Computed values

Crystal  Symmetry  Theory  Result
LaLuO3  P3m1  GGA-PBEsol  formation energy -3.44 eV per atom
ordered Sc₀.₅In₀.₅N  P3m1  GW (G0W0 from PBE)  computed smallest direct gap 2.024 eV